DFT results

With MACE-MPA-0 (machine-learned potential), we obtain for Bi substituting for Si in CoNi3Si8 (Pm-3m) (1 in 16) a substitution energy of 2.5 eV.